First-principles data

| Compound | Symmetry | System | Functional | Remark | Energy per atom referenced to the P3m1 structure [meV/atom] |
|---|---|---|---|---|---|
| B3 magnesium sulfide | - | - | vdW-DF3-opt2 | - | 1.79 |
| hexagonal cadmium sulfide | - | starting prototype: wurtzite | Stillinger-Weber (force field) | - | 0.00 |
| ordered InP0.5As0.5 | No. 115 | - | WC | doubtful: it includes the strain energy of another functional's geometry | -7.04 |
| PbHgSe2 | No. 164 | - | PET-OMAD-S (machine-learned potential) | - | 60.80 |
| ordered Si0.5Sn0.5 | No. 186 | - | GFN1-xTB (tight binding) | - | 68.42 |
| 4H-ZnS | P63mc | started as P63mc | DFT (PBEsol) | - | 0.81 |
| CuIn3 | No. 194 | - | PET-MAD-S 1.6 (machine-learned potential) | - | 66.27 |
| TeAsI | No. 12 | - | RPA@r2SCAN | - | -19.67 |